DFT (LDA) run on MnAg3S4 [I-42m], (100) face, 5.6 Å thick film (remark: doubtful: it includes the strain energy of another functional's geometry) finished: specific surface energy = 0.6 J/m²
MACE-MPA-0 (machine-learned potential) run on Au3Ag7 [C2/m], (100) face, 14.4 Å thick film finished: specific surface energy = 0.8 J/m²